First-principles data

Task: estimate the rev-vdW-DF2 result for an adlayer of tmeda on Al/Ni-terminated NiAl(110) (1.64 nm² cell, tmeda: tetramethylethylenediamine) (remark: not checked against measurements).
Answer: average E_ads at 0.6 adsorbates/nm², negative for exothermic adsorption -1.54 eV, average E_ads at 1.2 adsorbates/nm², negative for exothermic adsorption -1.38 eV, average E_ads at 1.8 adsorbates/nm², negative for exothermic adsorption -1.12 eV and average E_ads at 2.4 adsorbates/nm², negative for exothermic adsorption -1.01 eV

Q: What does r2SCAN+rVV10//rev-vdW-DF2 give for an adlayer of tmeda on Ni-terminated δ-Ni2Si(100) (axes b < a < c) (1.05 nm² cell, tmeda: tetramethylethylenediamine) (remark: not checked against measurements)?
A: The average E_ads at 1.0 adsorbates/nm², negative for exothermic adsorption is -2.81 eV, the average E_ads at 1.9 adsorbates/nm², negative for exothermic adsorption is -2.02 eV and the average E_ads at 2.9 adsorbates/nm², negative for exothermic adsorption is -1.35 eV.

Q: What does optB88-vdW//rev-vdW-DF2 give for NO-covered Al-terminated Al₃Ta(110) (1.4 nm² cell) (remark: not checked against measurements; the surface itself rearranges; at best metastable in rev-vdW-DF2; lies above a mixture of thinner and denser layers in rev-vdW-DF2)?
A: The average E_ads at 4.3 adsorbates/nm², negative for exothermic adsorption is -2.50 eV.

Q: What does r2SCAN+rVV10//rev-vdW-DF2 give for an adlayer of chd on Ru(0001) (1.59 nm² cell, chd: 1,3-cyclohexadiene) (remark: not checked against measurements; lies above a mixture of thinner and denser layers in rev-vdW-DF2)?
A: The average E_ads at 3.1 adsorbates/nm², negative for exothermic adsorption is -1.93 eV.

Task: estimate the RPBE//rev-vdW-DF2 result for CO adsorbed on Si-terminated tetragonal MoSi₂(112) (1.24 nm² cell) (remark: not checked against measurements; the surface itself rearranges).
Answer: average E_ads at 6.5 adsorbates/nm², negative for exothermic adsorption -0.24 eV, average E_ads at 8.1 adsorbates/nm², negative for exothermic adsorption -0.23 eV and average E_ads at 9.7 adsorbates/nm², negative for exothermic adsorption -0.16 eV

Task: estimate the rev-vdW-DF2 result for N(CH₃)₃ adlayer on the Ir(111) surface (1.03 nm² cell).
Answer: average E_ads at 1.0 adsorbates/nm², negative for exothermic adsorption -1.42 eV, average E_ads at 1.9 adsorbates/nm², negative for exothermic adsorption -1.19 eV, average E_ads at 2.9 adsorbates/nm², negative for exothermic adsorption -0.98 eV and average E_ads at 3.9 adsorbates/nm², negative for exothermic adsorption -0.77 eV

Task: estimate the RPBE//rev-vdW-DF2 result for the ethylbenzene/Mo(110) adlayer system (1.75 nm² cell, PhEt: ethylbenzene) (remark: not checked against measurements; at best metastable in rev-vdW-DF2; a forced packing, past saturation).
Answer: average E_ads at 3.4 adsorbates/nm², negative for exothermic adsorption 0.66 eV

Task: estimate the r2SCAN+rVV10//rev-vdW-DF2 result for CH₃ adlayer on the W(110) surface (1.14 nm² cell) (remark: at best metastable in rev-vdW-DF2; a forced packing, past saturation).
Answer: average E_ads at 14.1 adsorbates/nm², negative for exothermic adsorption -1.23 eV

Task: estimate the optB88-vdW//rev-vdW-DF2 result for CH₃ adlayer on the Rh(111) surface (1.01 nm² cell).
Answer: average E_ads at 1.0 adsorbates/nm², negative for exothermic adsorption -1.99 eV, average E_ads at 3.0 adsorbates/nm², negative for exothermic adsorption -1.95 eV, average E_ads at 6.0 adsorbates/nm², negative for exothermic adsorption -1.98 eV, average E_ads at 7.0 adsorbates/nm², negative for exothermic adsorption -1.96 eV, average E_ads at 7.9 adsorbates/nm², negative for exothermic adsorption -1.95 eV and average E_ads at 8.9 adsorbates/nm², negative for exothermic adsorption -1.88 eV

Task: estimate the r2SCAN+rVV10//rev-vdW-DF2 result for an adlayer of tmeda on Si-terminated CoSi2(111) (1.49 nm² cell, tmeda: tetramethylethylenediamine) (remark: not checked against measurements; lies above a mixture of thinner and denser layers in rev-vdW-DF2).
Answer: average E_ads at 2.0 adsorbates/nm², negative for exothermic adsorption -1.43 eV

Task: estimate the rev-vdW-DF2 result for CO adlayer on the Co(0001) surface (0.85 nm² cell) (remark: not checked against measurements).
Answer: average E_ads at 1.2 adsorbates/nm², negative for exothermic adsorption -1.79 eV, average E_ads at 4.7 adsorbates/nm², negative for exothermic adsorption -1.83 eV, average E_ads at 7.1 adsorbates/nm², negative for exothermic adsorption -1.82 eV, average E_ads at 9.4 adsorbates/nm², negative for exothermic adsorption -1.83 eV, average E_ads at 10.6 adsorbates/nm², negative for exothermic adsorption -1.71 eV and average E_ads at 11.8 adsorbates/nm², negative for exothermic adsorption -1.65 eV

Task: estimate the rev-vdW-DF2 result for NO adlayer on the Al/Ir-terminated IrAl(110) surface (1.02 nm² cell) (remark: not checked against measurements; at best metastable in rev-vdW-DF2).
Answer: average E_ads at 13.7 adsorbates/nm², negative for exothermic adsorption -1.22 eV

Q: What does rev-vdW-DF2 give for CO* on Si-terminated IrSi(011) (axis setting b < a < c) (1.57 nm² cell) (remark: not checked against measurements; the surface itself rearranges; at best metastable in rev-vdW-DF2; a forced packing, past saturation)?
A: The average E_ads at 15.3 adsorbates/nm², negative for exothermic adsorption is -0.40 eV.

Q: What does RPBE//rev-vdW-DF2 give for a layer of adsorbed COD on the Pt(111) slab (1.69 nm² cell, cod: 1,5-cyclooctadiene) (remark: not checked against measurements; a forced packing, past saturation)?
A: The average E_ads at 3.5 adsorbates/nm², negative for exothermic adsorption is 0.59 eV and the average E_ads at 4.1 adsorbates/nm², negative for exothermic adsorption is 1.54 eV.

Q: What does optB88-vdW//rev-vdW-DF2 give for NO adlayer on the Hf/N-terminated HfN(100) surface (1.03 nm² cell) (remark: not checked against measurements; the surface itself rearranges; the program warned about an electronic state; may be far too high, as forms that rebuild the surface were set aside)?
A: The average E_ads at 8.8 adsorbates/nm², negative for exothermic adsorption is -2.34 eV.

Q: What does rev-vdW-DF2 give for CO adlayer on the N/Ti-terminated TiN(100) surface (1.07 nm² cell) (remark: not checked against measurements; a forced packing, past saturation)?
A: The average E_ads at 12.1 adsorbates/nm², negative for exothermic adsorption is -0.64 eV and the average E_ads at 13.0 adsorbates/nm², negative for exothermic adsorption is -0.52 eV.